First-principles data

We ran r²SCAN, from the Fermi surface on ThRu2Si2 (I4/mmm) and found that its mean intraband plasma frequency is 4.50 eV.

When AcCu2Si2 (I4/mmm) is calculated with r²SCAN+rVV10, from the Fermi surface, the mean intraband plasma frequency is 5.09 eV.

We ran r²SCAN, from the Fermi surface on Bi5CsRh3 (P6/mmm) and found that its mean intraband plasma frequency is 1.59 eV.

We ran r²SCAN, from the Fermi surface on GeIrSc (Pnma) and found that its mean intraband plasma frequency is 1.82 eV.

We ran r²SCAN, from the Fermi surface on GaRuY6 (P21/m) and found that its mean intraband plasma frequency is 1.44 eV.

We ran r²SCAN+rVV10, from the Fermi surface on Ge2I7La6 (C2/m) and found that its mean intraband plasma frequency is 1.76 eV.

As measured, TiSi2 (Fddd) has a plasma energy of 4.2 eV (optical). We ran r²SCAN, from the Fermi surface on C54 titanium disilicide (Fddd) and found that its mean intraband plasma frequency is 5.32 eV.

When Ba2GeS (Pnma) is calculated with r²SCAN+rVV10, from the Fermi surface, the mean intraband plasma frequency is 0.77 eV.

We ran r²SCAN+rVV10, from the Fermi surface on GaZn (R-3m) and found that its mean intraband plasma frequency is 10.71 eV.

When Mn2PdH (I-4m2) is calculated with r²SCAN, from the Fermi surface, the mean intraband plasma frequency is 4.42 eV.

We ran r²SCAN, from the Fermi surface on L12 MnPt3 (Pm-3m) and found that its mean intraband plasma frequency is 6.06 eV.

We ran r²SCAN+rVV10, from the Fermi surface on BaIr2 (P6/mmm) and found that its mean intraband plasma frequency is 3.94 eV.

When CaScSi3Y3 (P-31m) is calculated with PBEsol, from the Fermi surface, the mean intraband plasma frequency is 1.26 eV.

When F6NbO2W (Cm) is calculated with r²SCAN+rVV10, from the Fermi surface, the mean intraband plasma frequency is 2.66 eV.

When PPbSi (P-3m1) is calculated with r²SCAN, from the Fermi surface, the mean intraband plasma frequency is 4.30 eV.

We ran r²SCAN+rVV10, from the Fermi surface on B2Rh3Sc (P6/mmm) and found that its mean intraband plasma frequency is 3.96 eV.